Computed values

## Au$_2$In$_7$Sn (space group P1)
DFT (r2SCAN) results
highest phonon frequency at q = 0 for the cell used in the calculation: 142.3 cm⁻¹

## Mg$_2$PbSe$_2$S (space group C2/m)
DFT (r2SCAN) results
highest phonon frequency at q = 0 for the cell used in the calculation: 312.0 cm⁻¹
ΔE$_{mix}$ vs. P-3m1 Mg$_2$PbS$_3$ and P-3m1 Mg$_2$PbSe$_3$: 4.245 meV atom⁻¹

## MgAlBF$_8$ (space group Cm)
r2SCAN+D3(BJ) results
highest phonon frequency at q = 0 for the cell used in the calculation: 1167 cm⁻¹

## AgCu$_2$AsS$_4$ (space group Pmn2$_1$)
hybrid DFT (HSE06) results
highest phonon frequency at q = 0 for the cell used in the calculation: 401.1 cm⁻¹

## Mo$_2$WB$_6$ (space group R-3m)
DFT (r2SCAN) results
remark: doubtful: the cells may differ in a second way, such as a distortion that only some of them made, so their differences needn't come from the stated change
highest phonon frequency at q = 0 for the cell used in the calculation: 899.1 cm⁻¹

## SnPbGe$_2$Si$_2$ (space group P-1)
DFT (r2SCAN) results
highest phonon frequency at q = 0 for the cell used in the calculation: 417.2 cm⁻¹
ΔE$_{mix}$ vs. C2/m SnGeSi and C2/m PbGeSi: 5.987 meV atom⁻¹

## FeRu3Si4 (space group Im-3m)
DFT (LDA) results
highest phonon frequency at q = 0 for the cell used in the calculation: 365.9 cm⁻¹
ΔE$_{mix}$ vs. Pm-3m FeSi and Pm-3m RuSi: 50.73 meV atom⁻¹

## Be$_3$ZnTe$_4$ (space group P-43m)
r2SCAN+D3(BJ)-ATM results
highest phonon frequency at q = 0 for the cell used in the calculation: 502.0 cm⁻¹
ΔE$_{mix}$ vs. F-43m ZnTe and F-43m BeTe: 17.49 meV atom⁻¹

## ScGaS3 (space group P21/m)
r2SCAN+D3(BJ) results
highest phonon frequency at q = 0 for the cell used in the calculation: 410.2 cm⁻¹

## CsKRb$_3$F$_5$ (space group Cm)
DFT (PBEsol) results
highest phonon frequency at q = 0 for the cell used in the calculation: 235.1 cm⁻¹
ΔE$_{mix}$ vs. C2/m CsRb$_4$F$_5$ and C2/m CsK$_4$F$_5$: 2.083 meV atom⁻¹

## LuSc$_3$C$_2$Cl$_4$ (space group Pm)
r2SCAN+D3(BJ) results
highest phonon frequency at q = 0 for the cell used in the calculation: 601.7 cm⁻¹
ΔE$_{mix}$ vs. R-3m Lu$_2$CCl$_2$ and R-3m Sc$_2$CCl$_2$: 6.142 meV atom⁻¹

## LiGaSTe (space group Cc)
hybrid DFT (HSE06) results
highest phonon frequency at q = 0 for the cell used in the calculation: 362.6 cm⁻¹